DFT results

compound  case  functional  remark  passivation reaction energy (negative if exothermic) exchanging atoms with N2 molecules and Si (Fermi level at mid-gap of Si) [eV]
N incorporated in place of trivalent Si (bonded to three Si) near the interface of the Si2N2O/Si(001) stack  Si side of interface 2, d = 1.0 Å  HISS  one site in one model; not checked against measurements  0.42